PET-OMat-S (machine-learned potential) gives In2GaBSb4 (Pm) a formation energy from the elements of 0.1 eV per atom.
MACE-MPA-0 (machine-learned potential) gives ruthenium platinum nickel silicide (RuPtNiSi6) (Imm2) (remark: without LO-TO splitting) an ω_max(Γ) of 351 cm^-1.
GGA-PBEsol gives hafnium titanium niobium nitride (Hf3TiNb2N6) (P-3m1) (+1.5% biaxial strain in the (0001) plane, other dimensions held) a calculated energy gap of 0.0 eV.
GGA-PBE predicts that Cs2 F1 I1 (R-3m) (at 1.5 GPa) (remark: without LO-TO splitting) has an ω_max(Γ) of 147 cm^-1.
LDA gives tin strontium titanium oxide (SnSrTi2O6) (Fm-3m) a formation energy from the elements of -3.1 eV per atom.
GGA-PBEsol predicts that HfSn2SiO8 (Cmm2) (-2.25% uniaxial strain along [010]) has a direction-averaged hole mass m_h (harmonic mean) of 1.630 mₑ, a strain energy E_s of 8.608 meV/atom and a σ_uniaxial (tensile > 0) of -10.88 GPa.
Stillinger-Weber (force field) gives cadmium mercury zinc telluride (CdHg2Zn2Te5) (Imm2) (+1.5% uniaxial strain along [100]) a lowest optical-branch frequency at the BZ center (negative for an imaginary mode) of 33.10 cm^-1.
r²SCAN+D3(BJ) predicts that intermetallic K2Au3 (Immm) has a density of states N(E) averaged over approximately E_F ± 0.2 eV of 0.197 states/eV per atom.
GGA-PBE predicts that yttrium scandium indium nitride (YSc2In2N5) (Amm2) (remark: doubtful: it includes the strain energy of another functional's geometry) has a formation energy from the elements of -0.9 eV per atom.
GGA-PBEsol gives hafnium zirconium oxide (HfZr3O8) (I-42m) a calculated density of 7.283 g/cc, a mean NN distance of 2.067 angstrom, an a of 5.060 angstrom and a unit cell dimension c of 20.66 angstrom.
GGA-PBE gives a two-dimensional (2D) nanosheet of tungsten molybdenum rhenium selenide (WMo2ReSe8) an electron work function of 4.0 eV.
GGA-PBEsol predicts that intermetallic Sr2Hg4CdIn (R-3m) (+1.6% uniaxial strain along [1-100], other dimensions held) has a mean NN distance of 3.184 angstrom, a shortest center-to-vertex distance in the In coordination polyhedron of 3.220 angstrom and a distance from indium to the furthest atom in its first coordination sphere of 3.733 angstrom.
Stillinger-Weber (force field) gives zinc-blende ZnS (F-43m) (-1% biaxial strain in the (001) plane) a strain energy E_s of 1.154 meV/atom and a mean in-plane normal stress in the tension-positive convention of -0.981 GPa.
GGA-PBE predicts that Ge4 S1 Se3 (Pm) has a calculated lowest direct bandgap of 0.979 eV.
r²SCAN gives molybdenum tantalum sulfide (MoTaS4) (P-6m2) (remark: doubtful: it includes the strain energy of another functional's geometry) a formation energy from the elements of -1.1 eV per atom.
LDA predicts that barium nickel lead silicide (BaNi2PbSi) (I4mm) has a formation energy from the elements of -0.3 eV per atom.
PET-MAD-S 1.6 (machine-learned potential) gives lithium actinium mercury germanide (LiAc4HgGe2) (R-3m) (+2% uniaxial strain along [0001]) a mean atomic volume of 31 Å³/atom.
LDA predicts that ZrNbO4 (P4/mmm) (+2.4% uniaxial strain along [001], other dimensions held) has a density of states N(E) averaged over approximately E_F ± 0.2 eV of 0.773 states/eV per atom, a strain energy E_s of 9.745 meV/atom and a σ_uniaxial (tensile > 0) of 12.18 GPa.
PBE0@PBE predicts that gallium nitride (GaN) (P6_3/mmc) has a calculated energy gap of 2.9 eV. Experiment gives GaN (wurtzite, P63mc) a band gap of 3.44 eV (300 K).
GGA-PBEsol gives C3 Mo1 N3 Ta5 (P3m1) (-2% uniaxial strain along [11-20]) an a of 2.978 angstrom, a unit cell dimension c of 16.48 angstrom, a calculated density of 14.34 g/cc, a mean NN distance of 2.170 angstrom, a shortest center-to-vertex distance in the Ta coordination polyhedron of 2.162 angstrom and a distance from tantalum to the furthest atom in its first coordination sphere of 2.249 angstrom.
PW91 predicts that zinc-blende InP has a B_0 of 60 GPa. When it is measured, the bulk modulus is 71 GPa (cubic).
GGA-PBEsol predicts that tin oxide (SnO2) (P4_2/nmc) (remark: without LO-TO splitting) has an ω_max(Γ) of 703 cm^-1. In the lab, SnO2 (rutile, P42/mnm) shows a highest zone-centre phonon of 776 cm⁻¹ (single crystal, B2g, Raman).
SevenNet-l3i5 (machine-learned potential) predicts that Nb4AsP3 (Pmm2) has a mean atomic volume of 17 Å³/atom.
rev-vdW-DF2 predicts that Mo1 Pt1 Se3 Te1 (P3m1) has a formation energy from the elements of -0.2 eV per atom.